non-crystalline LaAlO3, one Ar atom, at one cell's bottleneck, in a ring of 5 Al and 5 O atoms, centred 1.63 Å from the nearest atom of the undisturbed glass, closest contact Ar to O 2.51 Å, at the transition state by r²SCAN+rVV10 (remark: a learned potential made the glass; bonds of the glass change; one of the path's saddles is unconfirmed, so the barrier may be too low) -> harmonic wavenumber of the guest with the glass held still (highest mode) 300 cm-1, harmonic wavenumber of the guest with the glass held still (2nd highest mode) 280 cm-1
non-crystalline GeS2, one H2O molecule, transition state at a single cell's bottleneck: centre to nearest atom of the empty glass 1.6 Å, shortest guest–glass separation H···S 2.27 Å by r²SCAN+rVV10 (remark: a learned potential made the glass; a lower path may be missing) -> harmonic wavenumber of the guest with the glass held still (highest mode) 3760 cm-1, harmonic wavenumber of the guest with the glass held still (2nd highest mode) 3650 cm-1, harmonic wavenumber of the guest with the glass held still (3rd highest mode) 1600 cm-1, harmonic wavenumber of the guest with the glass held still (4th highest mode) 390 cm-1, harmonic wavenumber of the guest with the glass held still (5th highest mode) 360 cm-1, harmonic wavenumber of the guest with the glass held still (6th highest mode) 240 cm-1
non-crystalline Y2Si2O7, one Ne atom, most favorable site in one cell, center to nearest glass atom 2.57 Å before insertion, shortest contact after insertion 2.63 Å for Ne–O, no thermal motion by r²SCAN+rVV10 (remark: a learned potential made the glass) -> harmonic wavenumber of the guest with the glass held still (highest mode) 150 cm-1, harmonic wavenumber of the guest with the glass held still (2nd highest mode) 140 cm-1, harmonic wavenumber of the guest with the glass held still (3rd highest mode) 50 cm-1
non-crystalline GeO2, one N2 molecule, at one cell's bottleneck, in a ring of 8 Ge and 8 O atoms, centred 1.38 Å from the nearest atom of the undisturbed glass, closest contact N to O 2.63 Å, at the transition state by r²SCAN+rVV10 (remark: a learned potential made the glass; bonds of the glass change) -> harmonic wavenumber of the guest with the glass held still (highest mode) 2490 cm-1, harmonic wavenumber of the guest with the glass held still (2nd highest mode) 250 cm-1, harmonic wavenumber of the guest with the glass held still (3rd highest mode) 200 cm-1, harmonic wavenumber of the guest with the glass held still (4th highest mode) 180 cm-1, harmonic wavenumber of the guest with the glass held still (5th highest mode) 160 cm-1
organosilicate glass (SiCOH) with CH3/Si = 1 (Si22C22O33H66 model), one NO molecule, most favorable site in one cell, center to nearest glass atom 2.72 Å before insertion, shortest contact after insertion 2.57 Å for O–H, no thermal motion by r²SCAN+rVV10 (remark: the glass is a bond-switching model; the search can miss sites where the gas takes an electron or reacts) -> harmonic wavenumber of the guest with the glass held still (highest mode) 1970 cm-1, harmonic wavenumber of the guest with the glass held still (2nd highest mode) 150 cm-1, harmonic wavenumber of the guest with the glass held still (3rd highest mode) 90 cm-1, harmonic wavenumber of the guest with the glass held still (4th highest mode) 80 cm-1, harmonic wavenumber of the guest with the glass held still (5th highest mode) 70 cm-1, harmonic wavenumber of the guest with the glass held still (6th highest mode) 50 cm-1
non-crystalline CaMgSi2O6, one triplet O2 molecule, transition state at a single cell's bottleneck: centre to nearest atom of the empty glass 1.91 Å, shortest guest–glass separation O···Mg 2.16 Å by r²SCAN+rVV10 (remark: a learned potential made the glass; bonds of the glass change; the search can miss sites where the gas takes an electron or reacts; what the saddle joins is unconfirmed; one of the path's saddles is unconfirmed, so the barrier may be too low; the top is approximate, as no saddle converged) -> harmonic wavenumber of the guest with the glass held still (highest mode) 1480 cm-1, harmonic wavenumber of the guest with the glass held still (2nd highest mode) 310 cm-1, harmonic wavenumber of the guest with the glass held still (3rd highest mode) 280 cm-1, harmonic wavenumber of the guest with the glass held still (4th highest mode) 260 cm-1, harmonic wavenumber of the guest with the glass held still (5th highest mode) 160 cm-1
non-crystalline TiSi2O6, one CH4 molecule, most favorable site in one cell, center to nearest glass atom 2.75 Å before insertion, shortest contact after insertion 2.48 Å for H–O, no thermal motion by r²SCAN+rVV10 (remark: a learned potential made the glass; bonds of the glass change; counted from a lower form of the glass) -> harmonic wavenumber of the guest with the glass held still (highest mode) 3190 cm-1, harmonic wavenumber of the guest with the glass held still (2nd highest mode) 3170 cm-1, harmonic wavenumber of the guest with the glass held still (3rd highest mode) 3150 cm-1, harmonic wavenumber of the guest with the glass held still (4th highest mode) 3040 cm-1, harmonic wavenumber of the guest with the glass held still (5th highest mode) 1560 cm-1, harmonic wavenumber of the guest with the glass held still (6th highest mode) 1540 cm-1
non-crystalline Sc2O3, one H2 molecule, most favorable site in one cell, center to nearest glass atom 2.25 Å before insertion, shortest contact after insertion 2.06 Å for H–O, no thermal motion by r²SCAN+rVV10 (remark: a learned potential made the glass; for the intact gas, which may also react with the glass) -> harmonic wavenumber of the guest with the glass held still (highest mode) 4110 cm-1, harmonic wavenumber of the guest with the glass held still (2nd highest mode) 950 cm-1, harmonic wavenumber of the guest with the glass held still (3rd highest mode) 670 cm-1, harmonic wavenumber of the guest with the glass held still (4th highest mode) 610 cm-1, harmonic wavenumber of the guest with the glass held still (5th highest mode) 430 cm-1, harmonic wavenumber of the guest with the glass held still (6th highest mode) 150 cm-1
non-crystalline Al2SiO5, one Ne atom, at one cell's bottleneck, in a ring of 4 Al, 2 Si and 6 O atoms, centred 1.86 Å from the nearest atom of the undisturbed glass, closest contact Ne to O 2.25 Å, at the transition state by r²SCAN+rVV10 (remark: a learned potential made the glass) -> harmonic wavenumber of the guest with the glass held still (highest mode) 400 cm-1, harmonic wavenumber of the guest with the glass held still (2nd highest mode) 220 cm-1
non-crystalline HfAl2O5, one Ne atom, at one cell's bottleneck, in a ring of 2 Al, 2 Hf and 4 O atoms, centred 1.65 Å from the nearest atom of the undisturbed glass, closest contact Ne to Al 2.11 Å, at the transition state by r²SCAN+rVV10 (remark: a learned potential made the glass; bonds of the glass change) -> harmonic wavenumber of the guest with the glass held still (highest mode) 500 cm-1, harmonic wavenumber of the guest with the glass held still (2nd highest mode) 270 cm-1
non-crystalline Zr2Al2O7, one H2 molecule, transition state at a single cell's bottleneck: centre to nearest atom of the empty glass 1.78 Å, shortest guest–glass separation H···O 1.82 Å by r²SCAN+rVV10 (remark: a learned potential made the glass; for the intact gas, which may also react with the glass; the gas only turns or shifts at the saddle) -> harmonic wavenumber of the guest with the glass held still (highest mode) 4080 cm-1, harmonic wavenumber of the guest with the glass held still (2nd highest mode) 1310 cm-1, harmonic wavenumber of the guest with the glass held still (3rd highest mode) 1090 cm-1, harmonic wavenumber of the guest with the glass held still (4th highest mode) 960 cm-1, harmonic wavenumber of the guest with the glass held still (5th highest mode) 930 cm-1
amorphous Na2Si2O5, one H2 molecule, at one cell's bottleneck, in a ring of 3 Na, 3 Si and 6 O atoms, centred 0.63 Å from the nearest atom of the undisturbed glass, closest contact H to O 1.94 Å, at the transition state by r²SCAN+rVV10 (remark: a learned potential made the glass; bonds of the glass change; the top is approximate, as no saddle converged) -> harmonic wavenumber of the guest with the glass held still (highest mode) 4230 cm-1, harmonic wavenumber of the guest with the glass held still (2nd highest mode) 820 cm-1, harmonic wavenumber of the guest with the glass held still (3rd highest mode) 660 cm-1, harmonic wavenumber of the guest with the glass held still (4th highest mode) 560 cm-1, harmonic wavenumber of the guest with the glass held still (5th highest mode) 410 cm-1
porous low-k organosilicate glass (SiCOH) with two methyl groups per three Si atoms (simulated as Si27C18O45H54), one NO molecule, most favorable site in one cell, center to nearest glass atom 3.07 Å before insertion, shortest contact after insertion 2.78 Å for O–H, no thermal motion by r²SCAN+rVV10 (remark: the glass is a bond-switching model; the search can miss sites where the gas takes an electron or reacts) -> harmonic wavenumber of the guest with the glass held still (highest mode) 2000 cm-1, harmonic wavenumber of the guest with the glass held still (2nd highest mode) 80 cm-1, harmonic wavenumber of the guest with the glass held still (3rd highest mode) 70 cm-1, harmonic wavenumber of the guest with the glass held still (4th highest mode) 50 cm-1, harmonic wavenumber of the guest with the glass held still (5th highest mode) 40 cm-1
amorphous GeSe2, one CO molecule, at one cell's bottleneck, centred 2.36 Å from the nearest atom of the undisturbed glass, closest contact O to Se 3.06 Å, at the transition state by r²SCAN+rVV10 (remark: a learned potential made the glass; one of the path's saddles is unconfirmed, so the barrier may be too low) -> harmonic wavenumber of the guest with the glass held still (highest mode) 2110 cm-1, harmonic wavenumber of the guest with the glass held still (2nd highest mode) 190 cm-1, harmonic wavenumber of the guest with the glass held still (3rd highest mode) 160 cm-1, harmonic wavenumber of the guest with the glass held still (4th highest mode) 120 cm-1, harmonic wavenumber of the guest with the glass held still (5th highest mode) 90 cm-1
non-crystalline Al3O3N, one Ne atom, transition state at a single cell's bottleneck: centre to nearest atom of the empty glass 1.84 Å, shortest guest–glass separation Ne···Al 2.04 Å by r²SCAN+rVV10 (remark: a learned potential made the glass; bonds of the glass change; what the saddle joins is unconfirmed; the barrier is only a lower bound for its path) -> harmonic wavenumber of the guest with the glass held still (highest mode) 450 cm-1, harmonic wavenumber of the guest with the glass held still (2nd highest mode) 320 cm-1
non-crystalline Ta2O5, one Kr atom, at one cell's bottleneck, in a ring of 6 Ta and 6 O atoms, centred 1.67 Å from the nearest atom of the undisturbed glass, closest contact Kr to O 2.55 Å, at the transition state by r²SCAN+rVV10 (remark: a learned potential made the glass; bonds of the glass change; the energy may include a settling of the glass) -> harmonic wavenumber of the guest with the glass held still (highest mode) 220 cm-1, harmonic wavenumber of the guest with the glass held still (2nd highest mode) 160 cm-1